First-principles data

crystal  space group  system  functional  lattice thermal conductivity along the a axis [W m⁻¹ K⁻¹]  b-axis lattice thermal conductivity [W m⁻¹ K⁻¹]  phonon thermal conductivity parallel to c [W m⁻¹ K⁻¹]
BaGa2B2O7  Cmcm, #63  calculated at 300 K  r2SCAN  3.1  3.9  4.6
Rb2ThF6  P-62m, #189  calculated at 300 K  r2SCAN  1.4  1.4  3.1